DFT results

intermetallic RhAl (Pm$\bar{3}$m, no. 221), copper impurity atoms dissolved, chemical potentials bounded by the elemental phases or spontaneous vacancy formation, competing compounds not considered by optB86b-vdW on r2SCAN geometries (remark: the same calculation in r2SCAN missed its lab check; this route is in doubt) -> activation energy for Rh-vacancy-mediated diffusion at equilibrium under Rh-rich conditions, referenced to the most stable site 7.56 eV, equilibrium activation energy for diffusion by the Rh vacancy mechanism, relative to its most stable site (Al-rich limit) 3.22 eV